compound & space group & case & theory & remark & result \\
\hline
InP & F-43m & ordered alloy with Si on 1 of 8 In sites, neutral In7SiP8 cell of symmetry F-43m, in shear on (111) along [11-2], other stresses relaxed & r2SCAN & - & volumetric strain at a shear strain of 38.5% -6.8 %; volumetric strain at a shear strain of 39.4% -7.1 % \\
BaF2 & Fm-3m, cubic & fluorite-type structure, in tension along [100], other stresses relaxed & r2SCAN & past the first instability in r2SCAN & volumetric strain at a tensile strain of 17.5% 6.7 %; volumetric strain at a tensile strain of 20% 8.0 %; volumetric strain at a tensile strain of 22.5% 9.5 %; volumetric strain at a tensile strain of 25% 11.2 %; volumetric strain at a tensile strain of 27.5% 13.0 %; volumetric strain at a tensile strain of 30% 14.9 % \\
Al3Ni2 & P-3m1, trigonal & D513 structure, in tension along [10-10], other stresses relaxed & r2SCAN & - & volumetric strain at a tensile strain of 15% 7.4 %; volumetric strain at a tensile strain of 17.5% 8.3 %; volumetric strain at a tensile strain of 20% 8.9 %; volumetric strain at a tensile strain of 22.5% 9.3 % \\
Mo & Im-3m, cubic & ordered substitutional alloy with Cd occupying 1/16 of the Mo sites, neutral Mo15Cd cell of symmetry Pm-3m, in tension along [100], other stresses relaxed & r2SCAN & - & volumetric strain at a tensile strain of 12.5% 4.2 %; volumetric strain at a tensile strain of 13.8% 4.3 %; volumetric strain at a tensile strain of 15% 4.5 % \\
GaAs & F-43m & ordered alloy with Si on 1 of 8 As sites, neutral Ga8As7Si cell of symmetry F-43m, in shear on (111) along [11-2], other stresses relaxed & r2SCAN & - & volumetric strain at a shear strain of 1.4% 0.0 %; volumetric strain at a shear strain of 3.5% 0.0 %; volumetric strain at a shear strain of 7% -0.1 %; volumetric strain at a shear strain of 10.5% -0.2 %; volumetric strain at a shear strain of 14% -0.4 %; volumetric strain at a shear strain of 17.5% -0.6 % \\
O2Si & P4_12_12, tetragonal & α-cristobalite structure, in shear on (001) along [010], other stresses relaxed & r2SCAN & - & volumetric strain at a shear strain of 6.1% -0.6 %; volumetric strain at a shear strain of 6.6% 0.0 % \\
CrSi2 & P6_222, hexagonal & C40 structure, in tension along [10-10], other stresses relaxed & r2SCAN & - & volumetric strain at a tensile strain of 1% 0.7 %; volumetric strain at a tensile strain of 2.5% 1.7 %; volumetric strain at a tensile strain of 5% 3.3 %; volumetric strain at a tensile strain of 7.5% 4.9 %; volumetric strain at a tensile strain of 10% 6.4 %; volumetric strain at a tensile strain of 12.5% 7.8 % \\
AlFe & Pm-3m, cubic & in shear on (112) along [-1-11], other stresses relaxed & r2SCAN & a lower, probably false magnetic state was set aside; run without spin, though a magnetic state lies lower at the highest stress; past the first instability in r2SCAN & volumetric strain at a shear strain of 10.5% 0.4 %; volumetric strain at a shear strain of 14% 0.7 %; volumetric strain at a shear strain of 17.5% 1.1 %; volumetric strain at a shear strain of 21% 1.5 %; volumetric strain at a shear strain of 24.5% 1.9 %; volumetric strain at a shear strain of 25.6% 2.1 % \\
AlNi3 & Pm-3m, cubic & L12 structure, in tension along [111], other stresses relaxed & PBEsol & past the first instability in PBEsol & volumetric strain at a tensile strain of 12.5% 8.5 %; volumetric strain at a tensile strain of 15% 10.3 %; volumetric strain at a tensile strain of 17.5% 12.2 %; volumetric strain at a tensile strain of 20% 14.2 %; volumetric strain at a tensile strain of 22.5% 16.2 %; volumetric strain at a tensile strain of 25% 18.3 % \\
Ni3Si & Pm-3m, cubic & L12 structure, in tension along [100], other stresses relaxed & r2SCAN & run without spin, though a magnetic state lies lower at the highest stress; past the first instability in r2SCAN & volumetric strain at a tensile strain of 20% 10.6 %; volumetric strain at a tensile strain of 22.5% 12.1 %; volumetric strain at a tensile strain of 25% 13.9 %; volumetric strain at a tensile strain of 27.5% 15.3 %; volumetric strain at a tensile strain of 30% 17.0 %; volumetric strain at a tensile strain of 32.5% 18.6 % \\
Al3Ta & I4/mmm, tetragonal & D022 structure, in uniaxial strain normal to (110), lateral lattice held & r2SCAN & - & volumetric strain at a tensile strain of 18% 18.0 %; volumetric strain at a tensile strain of 21% 21.0 %; volumetric strain at a tensile strain of 24% 24.0 %; volumetric strain at a tensile strain of 27% 27.0 % \\
CoFe & Pm-3m & in tension along [111], other stresses relaxed & PBEsol & - & volumetric strain at a tensile strain of 15% 7.8 %; volumetric strain at a tensile strain of 17.5% 9.1 % \\
GeNi & Pnma, orthorhombic & MnP-type structure, axes b < a < c, in shear on (010) along [100], other stresses relaxed & r2SCAN & - & volumetric strain at a shear strain of 1.4% 0.0 %; volumetric strain at a shear strain of 3.5% 0.2 %; volumetric strain at a shear strain of 7% 0.5 %; volumetric strain at a shear strain of 10.5% 1.2 %; volumetric strain at a shear strain of 14% 2.0 %; volumetric strain at a shear strain of 17.5% 2.8 % \\
AlAs & F-43m, cubic & in uniaxial strain normal to (111), lateral lattice held & r2SCAN & - & volumetric strain at a tensile strain of 16.5% 16.5 %; volumetric strain at a tensile strain of 18% 18.0 %; volumetric strain at a tensile strain of 21% 21.0 % \\